Computed values

Task: estimate the r2SCAN meta-GGA result for the (310) face of cubic Y₂C₃ (I4̄3d, #220).
Answer: E_surf 1.21 J/m²

Task: estimate the r2SCAN meta-GGA result for hexagonal MnSb.
Answer: average vacancy-set energy 1.37 eV

Task: estimate the r2SCAN meta-GGA result for tetragonal LaTaSi (P4/nmm, #129).
Answer: incompressibility 74 GPa

Task: estimate the r2SCAN meta-GGA result for orthorhombic CaLu₂O₄ (Pnma, #62).
Answer: computed energy band gap 4.05 eV